Computed values

formula	symmetry	method	rms displacement along one axis at 0 K (Ca) [Å]	rms displacement along one axis at 0 K (Al) [Å]	rms displacement along one axis at 0 K (Se) [Å]
Ca2Al2Se5	P-3m1	r2SCAN+rVV10	0.051	0.054	0.045